DFT results

When Os_Zr in baddeleyite (ZrO2) (charge 0, spin 1, about C1 symmetry, nucleus: Zr with 7 O at 2.06 to 2.33 Å, 3.36 Å from the atom with the most spin) is calculated with HSE (remark: hardly checked against measurements for such a metal; the isotropic part lacks core polarization), the ⁹¹Zr anisotropic hyperfine coupling constant b (A∥ = a + 2b) is -0.71 MHz.